{"formula": "InGa2AlP4", "sg": "I-4", "xc": "GGA-PBEsol", "remark": "without LO-TO splitting", "highest zone-center phonon [cm⁻¹]": 419}
{"formula": "Li3SbS3Te", "sg": "R3m", "xc": "LDA", "remark": "without LO-TO splitting", "highest zone-center phonon [cm⁻¹]": 460}
{"formula": "Hf2ZrTiO8", "sg": "I-42m", "xc": "GGA-PBEsol", "remark": "without LO-TO splitting", "highest zone-center phonon [cm⁻¹]": 732}
{"formula": "OsPdAs", "sg": "F-43m", "xc": "GGA-PBEsol", "remark": "without LO-TO splitting", "highest zone-center phonon [cm⁻¹]": 246}